Simulation summary

Compound, Space group, Method, Calculated min. direct gap [eV]
Na3InAs2, P21/c, DFT-r2SCAN, 0.69
C20H12CuN2O4, C2/c, DFT-HSE06, 3.44